binary-encounter-Bethe (BEB) theory on G0W0 levels//ωB97X-D3(BJ) predicts that gaseous Ir(dmae) (name: (2-dimethylaminoethoxo)iridium) (remark: not checked against measurements) has a total electron-impact ionization cross section at 8 eV of 1.36 Å², a total electron-impact ionization cross section at 10 eV of 3.23 Å², a total electron-impact ionization cross section at 12 eV of 5.14 Å², a total electron-impact ionization cross section at 15 eV of 8.05 Å², a total electron-impact ionization cross section at 20 eV of 13.2 Å² and a total electron-impact ionization cross section at 30 eV of 20.3 Å².
binary-encounter-Bethe (BEB) theory on G0W0 levels//ωB97X-D3(BJ) gives gaseous Pt(PMe3) (name: (trimethylphosphine)platinum) (remark: not checked against measurements) a total electron-impact ionization cross section at 8 eV of 0.527 Å², a total electron-impact ionization cross section at 10 eV of 2.37 Å², a total electron-impact ionization cross section at 12 eV of 4.12 Å², a total electron-impact ionization cross section at 15 eV of 7.06 Å², a total electron-impact ionization cross section at 20 eV of 12.2 Å² and a total electron-impact ionization cross section at 30 eV of 18.8 Å².
binary-encounter-Bethe (BEB) theory on G0W0 levels//ωB97X-D3(BJ) predicts that gaseous GaMe(iBu) (name: isobutyl(methyl)gallium) (remark: not checked against measurements) has a total electron-impact ionization cross section at 8 eV of 0.201 Å², a total electron-impact ionization cross section at 10 eV of 0.640 Å², a total electron-impact ionization cross section at 12 eV of 1.27 Å², a total electron-impact ionization cross section at 15 eV of 3.31 Å², a total electron-impact ionization cross section at 20 eV of 7.66 Å² and a total electron-impact ionization cross section at 30 eV of 13.6 Å².
binary-encounter-Bethe (BEB) theory on G0W0 levels//ωB97X-D3(BJ) gives gaseous NiMe (name: methylnickel) (remark: not checked against measurements) a total electron-impact ionization cross section at 8 eV of 0.0204 Å², a total electron-impact ionization cross section at 10 eV of 0.261 Å², a total electron-impact ionization cross section at 12 eV of 0.745 Å², a total electron-impact ionization cross section at 15 eV of 1.66 Å², a total electron-impact ionization cross section at 20 eV of 3.18 Å² and a total electron-impact ionization cross section at 30 eV of 5.28 Å².
binary-encounter-Bethe (BEB) theory on G0W0 levels//ωB97X-D3(BJ) predicts that gaseous Ru(NH2) (name: amidoruthenium) (remark: not checked against measurements) has a total electron-impact ionization cross section at 8 eV of 0.287 Å², a total electron-impact ionization cross section at 10 eV of 1.39 Å², a total electron-impact ionization cross section at 12 eV of 2.65 Å², a total electron-impact ionization cross section at 15 eV of 4.39 Å², a total electron-impact ionization cross section at 20 eV of 6.74 Å² and a total electron-impact ionization cross section at 30 eV of 9.45 Å².
binary-encounter-Bethe (BEB) theory on Hartree-Fock orbitals with an ωB97M-V threshold gives gaseous Co(CO)(NO)(N2) (name: carbonyl(dinitrogen)(nitrosyl)cobalt) (remark: not checked against measurements; its ionization threshold is unsure; spin-contaminated) a total electron-impact ionization cross section at 8 eV of 0.0676 Å², a total electron-impact ionization cross section at 10 eV of 0.333 Å², a total electron-impact ionization cross section at 12 eV of 0.699 Å², a total electron-impact ionization cross section at 15 eV of 1.30 Å² and a total electron-impact ionization cross section at 20 eV of 2.67 Å².
binary-encounter-Bethe (BEB) theory on Hartree-Fock orbitals with an ωB97M-V threshold predicts that gaseous IrCp(C2Me2) (name: (2-butyne)(cyclopentadienyl)iridium) (remark: not checked against measurements) has a total electron-impact ionization cross section at 8 eV of 0.0771 Å².
binary-encounter-Bethe (BEB) theory on G0W0 levels//ωB97X-D3(BJ) gives gaseous SiMe(OH)2 (name: dihydroxo(methyl)silicon) (remark: not checked against measurements) a total electron-impact ionization cross section at 8 eV of 0.00807 Å², a total electron-impact ionization cross section at 10 eV of 0.256 Å², a total electron-impact ionization cross section at 12 eV of 0.494 Å², a total electron-impact ionization cross section at 15 eV of 1.35 Å², a total electron-impact ionization cross section at 20 eV of 3.53 Å² and a total electron-impact ionization cross section at 30 eV of 6.77 Å².
binary-encounter-Bethe (BEB) theory on G0W0 levels//ωB97X-D3(BJ) predicts that gaseous RhCp(OH2) (name: aqua(cyclopentadienyl)rhodium) (remark: not checked against measurements) has a total electron-impact ionization cross section at 8 eV of 0.803 Å², a total electron-impact ionization cross section at 10 eV of 2.53 Å², a total electron-impact ionization cross section at 12 eV of 4.36 Å², a total electron-impact ionization cross section at 15 eV of 7.41 Å², a total electron-impact ionization cross section at 20 eV of 12.2 Å² and a total electron-impact ionization cross section at 30 eV of 18.8 Å².
binary-encounter-Bethe (BEB) theory on G0W0 levels//ωB97X-D3(BJ) gives gaseous B(OH2) (name: aquaboron) (remark: not checked against measurements) a total electron-impact ionization cross section at 8 eV of 0.361 Å², a total electron-impact ionization cross section at 10 eV of 0.872 Å², a total electron-impact ionization cross section at 12 eV of 1.47 Å², a total electron-impact ionization cross section at 15 eV of 2.23 Å², a total electron-impact ionization cross section at 20 eV of 3.22 Å² and a total electron-impact ionization cross section at 30 eV of 4.55 Å².
binary-encounter-Bethe (BEB) theory on G0W0 levels//ωB97X-D3(BJ) predicts that gaseous Zr(NH2) (name: amidozirconium) (remark: not checked against measurements; a ground state's spin is unsure) has a total electron-impact ionization cross section at 8 eV of 1.55 Å², a total electron-impact ionization cross section at 10 eV of 3.07 Å², a total electron-impact ionization cross section at 12 eV of 4.41 Å², a total electron-impact ionization cross section at 15 eV of 6.00 Å², a total electron-impact ionization cross section at 20 eV of 7.87 Å² and a total electron-impact ionization cross section at 30 eV of 9.64 Å².
binary-encounter-Bethe (BEB) theory on G0W0 levels//ωB97X-D3(BJ) predicts that gaseous Ga(NMe2)3 (name: tris(dimethylamido)gallium) (remark: not checked against measurements) has a total electron-impact ionization cross section at 8 eV of 0.0196 Å², a total electron-impact ionization cross section at 10 eV of 0.936 Å², a total electron-impact ionization cross section at 12 eV of 2.06 Å², a total electron-impact ionization cross section at 15 eV of 4.65 Å², a total electron-impact ionization cross section at 20 eV of 11.0 Å² and a total electron-impact ionization cross section at 30 eV of 20.1 Å².
binary-encounter-Bethe (BEB) theory on G0W0 levels//ωB97X-D3(BJ) gives gaseous Hf(NH2)(NMe2)2 (name: amidobis(dimethylamido)hafnium) (remark: not checked against measurements) a total electron-impact ionization cross section at 8 eV of 0.812 Å², a total electron-impact ionization cross section at 10 eV of 2.03 Å², a total electron-impact ionization cross section at 12 eV of 3.56 Å², a total electron-impact ionization cross section at 15 eV of 6.31 Å², a total electron-impact ionization cross section at 20 eV of 11.9 Å² and a total electron-impact ionization cross section at 30 eV of 19.5 Å².
binary-encounter-Bethe (BEB) theory on G0W0 levels//ωB97X-D3(BJ) gives gaseous WI3 (name: tungsten triiodide) (remark: not checked against measurements) a total electron-impact ionization cross section at 8 eV of 0.0107 Å², a total electron-impact ionization cross section at 10 eV of 0.576 Å², a total electron-impact ionization cross section at 12 eV of 2.86 Å², a total electron-impact ionization cross section at 15 eV of 7.48 Å², a total electron-impact ionization cross section at 20 eV of 13.1 Å² and a total electron-impact ionization cross section at 30 eV of 19.4 Å².
binary-encounter-Bethe (BEB) theory on G0W0 levels//ωB97X-D3(BJ) gives gaseous CoCp(C2Me2)(CO) (name: (2-butyne)(carbonyl)(cyclopentadienyl)cobalt) (remark: not checked against measurements) a total electron-impact ionization cross section at 8 eV of 0.222 Å², a total electron-impact ionization cross section at 10 eV of 1.12 Å², a total electron-impact ionization cross section at 12 eV of 2.47 Å², a total electron-impact ionization cross section at 15 eV of 4.89 Å², a total electron-impact ionization cross section at 20 eV of 10.8 Å² and a total electron-impact ionization cross section at 30 eV of 19.8 Å².